- Cu4Hg2Cd5S9 (space group C2), element: Cu, temperature: 600, vacancies: 0: PET-MAD corrected by r²SCAN, by classical dynamics activation energy of copper self-diffusion in the defect-free crystal from molecular dynamics with a DFT-corrected interatomic potential 0.19 eV